[HSE06 ΔSCF on r²SCAN geometries] low-density amorphous InGaZnO4 (5.24 g/cm³), Zn atom (with a share of the trapped electrons; neighbours O at 2.01, 2.18 and 2.45 Å; nearest metal Ga at 2.50 Å; 1.44 Å from the defect) at an O vacancy (charge 0; the missing O was bonded to 2 Ga and 1 Zn; nearest metals Zn at 1.4 Å, Ga at 1.7 Å, Ga at 2.8 Å, Ga at 3.6 Å and In at 3.7 Å) (remark: not checked against measurements; a learned potential made the glass): core-level Zn 2p binding-energy shift (relative to its element's mean in the defect-free film) = 0.65 eV